With r2SCAN, we obtain for O interstitial near the Si(111) interface with SiO2 (6.2 Å into the amorphous SiO2 from interface 1, bonded to 2 Si at charge 0, bonded to 2 Si at charge -2) (remark: one site in one model; shallow levels aren't counted; includes a wider rearrangement of the stack; its depth differs with its charge) a stable charge across the gap of Si of -2 e.